r²SCAN gives omega-RhCu2Al7 a nearest neighbours (Rh–Al) of 2.51 Å and a nearest neighbours (Cu–Al) of 2.53 Å. r2SCAN+rVV10 gives Ac2SnO2 (I4/mmm, tetragonal) a mean Bader basin volume (Ac) of 25.1 Å³, a mean Bader basin volume (Sn) of 50.6 Å³ and a mean Bader basin volume (O) of 14.4 Å³. r²SCAN gives Li2PtAl (F-43m, cubic) a plasma frequency of 7.57 eV, a rms Fermi velocity of 9.48 ×10⁵ m/s and a resistivity times mean free path of 8.60 ×10⁻¹⁶ Ω m². r²SCAN predicts that LaNiIrAs2 (P4/nmm, tetragonal) has a mean interband ε2 from 800 to 2500 nm of 30. r2SCAN+U predicts that CoSbF5 (C2/c, monoclinic) has a distance to the next valence band of its spin of 0.09 eV. r²SCAN predicts that Ag3SF (C2/m, monoclinic) has a theoretical least direct gap of 0.15 eV. r²SCAN gives LaGdCu2O2Te2 (P4mm, tetragonal) a quadrupole coupling size (Gd) of 588 MHz, a highest NQR line (Gd) of 294 MHz, a field gradient Vzz (Cu) of 0.60 ×10²¹ V/m², a field gradient's asymmetry (Cu) of 0.98, a quadrupole coupling size (Cu) of 3.20 MHz and a highest NQR line (Cu) of 1.84 MHz. r2SCAN+rVV10 predicts that Ba8P4OF2 (I4/mmm, tetragonal) has a hole mass (in the ab plane) of 0.43 m_e and a hole mass (along c) of 2.5 m_e. r²SCAN predicts that V2MoRh (Cmcm, orthorhombic) has an absorption of a small sphere in water (400 to 700 nm) of 8.2 μm²/μm³ and an absorption of a small sphere in water (700 to 1350 nm) of 2.7 μm²/μm³. r²SCAN gives ordered Ta0.5Nb0.5Ir (P4/mmm, tetragonal) an interband ε2 (0.5 eV) of 34, an interband ε2 (0.75 eV) of 21, an interband ε2 (1 eV) of 12, an interband ε2 (1.25 eV) of 5.6, an interband ε2 (1.5 eV) of 5.4 and an interband ε2 (2 eV) of 18. r2SCAN+rVV10 predicts that Ba2MnZrS5 (Cmc21) has a shear modulus of 26.1 GPa, a Young's modulus of 66.5 GPa, a Poisson ratio of 0.28, a density of 4.29 g/cm³, a hydrostatic bulk modulus of 48.9 GPa and a universal anisotropy index of 0.49. r²SCAN predicts that AlCr4S8 (F-43m, cubic) has a unscreened plasma energy of free electrons of 0.84 eV, a lowest plasmon of 21.00 eV, a sunlight absorbed by an opaque piece of 72 %, a daylight through a 10 nm film of 51 % and a mean interband ε2 from 800 to 2500 nm of 3.3.